First-principles data

A W-on-Hf substitution adjacent to a vacant Zr site in hafnium zirconate (Pc, no. 7) (alloy with ordered site occupancy) was studied in PBE0 (remark: some electrons of W_Hf–v_Zr(-7) may be the host's own; W_Hf–v_Zr(-7) may not be converged; some electrons of W_Hf–v_Zr(-8) may be the host's own; W_Hf–v_Zr(-8) may not be converged; the host may rearrange around W_Hf–v_Zr(-8); a level of W_Hf–v_Zr may be missing), where its transition level above valence band (-7/-8) equals 5.97 eV.

Within DFT-r2SCAN, the (10-10) surface of BiHfSbO6 (P-31c) (ending in Sb (out of HfSb) over half a plane of O, half a plane of O, Hf (out of HfSb) and Bi2O4, from the bulk band edges) is found to have an electron affinity of 3.15 eV.